Computed values

Formula  Symmetry  System  Theory  Mean isomer shift δ with respect to InSb [mm/s]
Ca2AgSb2  C2/m  121Sb Mössbauer spectrum  r2SCAN+rVV10  0.49
tetragonal Ba₂La₄Sb₃N₂  I4/mmm, tetragonal  121Sb Mössbauer spectrum  r2SCAN+rVV10  1.40
monoclinic SbF₄  P2₁/c, monoclinic  121Sb Mössbauer spectrum  r2SCAN+rVV10  0.53
monoclinic HfZr₂Ni₂Pd₂Sb₄  Pm, monoclinic  121Sb Mössbauer spectrum  DFT-r2SCAN  1.90